## F3In2Sb3Sc2 [C2, no. 5]
PET-MAD-S 1.6+D3(BJ) (machine-learned potential) results
bulk modulus: 41 GPa

## GeSi2C2Sn [I-4m2]
PET-OMat-S (machine-learned potential) results
bulk modulus: 113 GPa

## PuSi3 [Pm-3m, no. 221]
MACE-MPA-0 (machine-learned potential) results
remark: not the ground state
bulk modulus: 86 GPa

## MgCdSe2 [P-4m2]
HSE06 results
bulk modulus: 50 GPa

## CaSn2 [R-3m, no. 166]
PET-MAD-S 1.6 (machine-learned potential) results
bulk modulus: 39 GPa

## Ir4Zn3Si [I4/mmm]
PBEsol results
bulk modulus: 253 GPa

## WC-type SeZr
PBEsol results
bulk modulus: 131 GPa

## CoMnRhTa [I-4m2, no. 119]
PBEsol results
bulk modulus: 222 GPa